When B at the Σ7 (111) twist grain boundary in fcc Cu (most stable site, one solute atom per 1.16 nm²) is calculated with DFT (r2SCAN), the minimum B-Cu distance from the solute is 1.97 Å, the B solute charge from Bader analysis is -0.22 e and the site volume of the B solute from Voronoi tessellation is 8.0 Å^3.